According to rev-vdW-DF2 + harmonic transition-state theory, inward hopping of H at the W (100) facet (H coverage 1.2 atoms/nm², from the most stable surface site to the most stable subsurface site up to 2.15 Å deep, tunneling neglected) (remark: this method missed its lab check) has a log₁₀[k(200 °C)/s⁻¹] of -5.3, a log₁₀[k(300 °C)/s⁻¹] of -2.0 and a log₁₀[k(400 °C)/s⁻¹] of 0.2. According to r2SCAN+rVV10 + harmonic transition-state theory on rescaled rev-vdW-DF2 geometries and vibrations, outward diffusion of N at the stepped Mo(321) surface (the most weakly bound atom of an adsorbed layer of 10.8 N atoms/nm² (6 per cell), with the others left on the surface, from its most stable site 2.15 to 4.3 Å deep to that up to 2.15 Å deep) (remark: not checked against measurements; a whole plane shifted sideways, so it may depend on the slab's size) has a log₁₀[k(200 °C)/s⁻¹] of -1.3, a log₁₀[k(300 °C)/s⁻¹] of 1.2 and a log₁₀[k(400 °C)/s⁻¹] of 3.0. According to RPBE + harmonic transition-state theory on rescaled rev-vdW-DF2 geometries and vibrations, near-surface diffusion of H away from the bulk in Si/Ti-terminated TiSi(210) (axes b < c < a, the most weakly bound atom of an adsorbed layer of 10.3 H atoms/nm² (10 per cell), with the others left on the surface, from its most stable site 2.15 to 4.3 Å deep to that up to 2.15 Å deep, no tunneling) (remark: not checked against measurements; the saddle leads to a state with another adatom moved) has a log₁₀[k(200 °C)/s⁻¹] of 5.3, a log₁₀[k(300 °C)/s⁻¹] of 6.7 and a log₁₀[k(400 °C)/s⁻¹] of 7.7. According to RPBE + harmonic transition-state theory on rescaled rev-vdW-DF2 geometries and vibrations, O in-diffusion at Al-terminated NiAl(100) (oxygen coverage 1.5 nm⁻², from the most favorable site on the surface to the most favorable one at most 2.15 Å beneath it) (remark: not checked against measurements; run without spin, though it may be magnetic) has a log₁₀[k(200 °C)/s⁻¹] of -23.9, a log₁₀[k(300 °C)/s⁻¹] of -17.5 and a log₁₀[k(400 °C)/s⁻¹] of -12.9. At the RPBE + harmonic transition-state theory on rescaled rev-vdW-DF2 geometries and vibrations level, inward diffusion of N at the Ni/Si-terminated NiSi(010) surface (axes b < a < c, the most weakly bound atom of an adsorbed layer of 10.4 N atoms/nm² (6 per cell), with the others left on the surface, from its most stable site on the surface to that up to 2.15 Å deep) (remark: not checked against measurements; a lower route may have been missed; the saddle leads to a state with a displaced host atom) shows a log₁₀[k(200 °C)/s⁻¹] of -3.4, a log₁₀[k(300 °C)/s⁻¹] of -0.5 and a log₁₀[k(400 °C)/s⁻¹] of 1.5. At the transition-state theory on r2SCAN+rVV10 level, the reaction Hf-O + NH3 → Hf-NH2 + H-O of one molecule with one Hf-O bond in non-crystalline Hf2Si2O5N2 (for one 1.96 Å Hf–O bond selected for low product energy, attacked Hf coordinated by 6 O, leaving O by 2 Hf, Hf–O–Hf angle 147°) (remark: not checked against measurements; a learned potential made the glass; other bonds change too; may be several orders of magnitude too high; the search is unsure in glasses with a metal; includes the molecule's move from another atom, where it may react more easily; the attacked bond doesn't fully break; no tunnelling or back reaction) shows a log10(k/s⁻¹) at 25 °C, with the molecule already next to the bond of -7.8. At the transition-state theory on r2SCAN+rVV10 level, the reaction Ta-O + CH3OH → Ta-OCH3 + H-O of one molecule with one Ta-O bond in non-crystalline Ta2O5 (attack at the Ta of one TaO6 unit, 2.03 Å bond taken as typical, leaving O shared by 3 Ta at 130° and 135° to this bond) (remark: not checked against measurements; a learned potential made the glass; other bonds change too; may be several orders of magnitude too high; the search is unsure in glasses with a metal; includes the molecule's move from another atom, where it may react more easily; the attacked bond doesn't fully break; no tunnelling or back reaction) shows a log10(k/s⁻¹) at 25 °C, with the molecule already next to the bond of -13.4. According to transition-state theory on r2SCAN+rVV10, the reaction Ca-O + NH3 → Ca-NH2 + H-O of one molecule with one Ca-O bond in non-crystalline CaMgSi2O6 (one scissile bond of 2.38 Å picked for a low-energy TS, attacked Ca centre bearing 5 O, departing O bearing 1 Si and 3 Ca at 112°, 118° and 136° to the scissile bond) (remark: not checked against measurements; a learned potential made the glass; other bonds change too; may be several orders of magnitude too high; the search is unsure in glasses with a metal; no tunnelling or back reaction) has a log10(k/s⁻¹) at 25 °C, with the molecule already next to the bond of 0.0 and a reaction rate per bond at 25 °C in equilibrium with a gas reservoir at 1 bar (log10 of the value in s⁻¹) of -9.5. According to BEEF-vdW + harmonic transition-state theory on rescaled rev-vdW-DF2 geometries and vibrations, O out-diffusion at the Si-terminated C49-TiSi2(021) surface (axes a < c < b, 1.2 O atoms/nm², from its most stable site 2.37 to 4.73 Å deep to that up to 2.37 Å deep) (remark: not checked against measurements; the real surface would probably be partly covered by its own adatoms) has a log₁₀[k(200 °C)/s⁻¹] of 8.6, a log₁₀[k(300 °C)/s⁻¹] of 9.4 and a log₁₀[k(400 °C)/s⁻¹] of 9.9. At the BEEF-vdW + harmonic transition-state theory on rescaled rev-vdW-DF2 geometries and vibrations level, inward diffusion of H at the Al-terminated γ-TiAl(110) surface (indices of the four-atom cell, 1.5 H atoms/nm², from its most stable site up to 2.15 Å deep to that 2.15 to 5 Å deep, no tunneling) (remark: not checked against measurements) shows a log₁₀[k(200 °C)/s⁻¹] of 7.2, a log₁₀[k(300 °C)/s⁻¹] of 8.2 and a log₁₀[k(400 °C)/s⁻¹] of 8.9. At the BEEF-vdW + harmonic transition-state theory on rescaled rev-vdW-DF2 geometries and vibrations level, F in-diffusion at Si-terminated ZrSi2(021) (a, b, c with c < a < b, 4.9 atoms of F per nm² adsorbed (3 per cell), weakest-bound atom's move from its most favourable surface site to its most favourable site at most 2.58 Å below the surface, the others remaining on the surface) (remark: not checked against measurements; the saddle leads to a state with another adatom moved) shows a log₁₀[k(200 °C)/s⁻¹] of -26.9, a log₁₀[k(300 °C)/s⁻¹] of -20.1 and a log₁₀[k(400 °C)/s⁻¹] of -15.3. According to transition-state theory on r2SCAN+rVV10, the reaction Si-H + H2S → Si-SH + H2 of one molecule with one Si-H bond in H12Si108 model of a-Si:H with 10% H (a single Si–H bond, 1.5 Å, chosen for a low product, whose attacked Si has 1 H and 3 Si nearest neighbours and whose leaving H has 1 Si) (remark: not checked against measurements; a learned potential made the glass; other bonds change too; may be several orders of magnitude too high; includes the molecule's move from another atom, where it may react more easily; no tunnelling or back reaction) has a log10(k/s⁻¹) at 25 °C, with the molecule already next to the bond of -16.2.